Simulation summary

We ran PBEsol ΔSCF on r²SCAN+rVV10 geometries on a surface Ta atom (bonded to 3 N, and to F and Mo of the adsorbate; 0.1 Å above the adsorbate-free surface's top heavy atom) beside reacted MoF6 (split into F4Mo (on Ta) and 2 × F (on Ta)) on bare θ-TaN(0001), ending in Ta (coverage = 1.12/nm2) (remark: its lab check passed, but had no case like this; the surface is metastable, as it has a lower form; other products may be lower) and found that its Ta 4f7/2 chemical shift referenced to the substrate's own Ta 4f7/2 line is -0.45 eV.